DFT results

With r2SCAN, we obtain for a helium interstitial (He_i) in tetragonal TiAlN2 (I41/amd, No. 141) (ground-state interstitial site, He with 2 Ti + 4 N + 2 Al nearest neighbours) a Bader charge of He of -0.12 e and a Bader volume of He of 3.0 Å³.